Calculated properties

Task: estimate the PBEsol on r²SCAN+rVV10 geometries result for a vacuum-separated Hf0.5Zr0.5O2 (100) slab containing 6 cation planes and constructed from the non-centrosymmetric orthorhombic structure (space group Pca2_1) (P along c, Hf and Zr in alternate planes, 1×2 periodicity, bare slab, doping 2 Ga_Hf and 1 V_O per 51 Å², dopant sites in the second cation plane from the face with the lower vacuum level before doping) (remark: the same calculation in r2SCAN+rVV10 missed its lab check; the doped film is only metastable; the doped film is only metastable with the dopants in the middle).
Answer: segregation energy of Ga from the film's middle, negative if favorable -0.536 eV per Ga

Q: What does PBEsol on r²SCAN+rVV10 geometries give for a free-standing ZrO2 slab (parent phase: monoclinic P21/c, orientation: (-111), cation layers: 6) (no surface passivation, Ga incorporated on Zr sites of the uppermost cation layer, 2 per 44 Å² cell along with 1 oxygen vacancy) (remark: the same calculation in r2SCAN+rVV10 missed its lab check)?
A: The segregation energy of Ga from the film's middle, negative if favorable is -0.708 eV per Ga.

Q: What does LDA on r²SCAN+rVV10 geometries give for a free-standing (110) film of 6 cation layers cut from rutile (P42/mnm) TiO2 (2×1 cell, bare, doped with 2 Ga for Ti and 1 O vacancy per 38 Å² cell, dopants in the outermost cation layer) (remark: the same calculation in r2SCAN+rVV10 missed its lab check)?
A: The segregation energy of Ga from the film's middle, negative if favorable is -0.253 eV per Ga.